B3 AlP, Zr at the Al position (Zr_{Al}), charge +1 / PBEsol (remark: from a small supercell, whose images affect the defect strongly) / shortest Zr–P distance around Zr (×4) 2.50 Å / Zr–P stretching force constant for the 4 nearest P neighbors 8.8 eV/Å²